Calculated properties

formula	space group	theory	remark	result
TaNb3Al12	P2/m	r2SCAN+SOC	-	density of states within about 0.4 eV of the Fermi level 0.157 states/eV per atom
O4 Sn1 Zr1	I4̄m2, No. 119	rigid-ion Morse (force field)	doubtful: it relaxed to a cell whose proportions differ from the given one's by over 8%	volume 13.8 Å³/atom
Sn3Ge2	I-4m2	r2SCAN+D3(BJ)	-	density of states within about 0.4 eV of the Fermi level 0.062 states/eV per atom
Br5 Cl1 K2 S1	I4mm, No. 107	HSE	-	calculated band gap 2.29 eV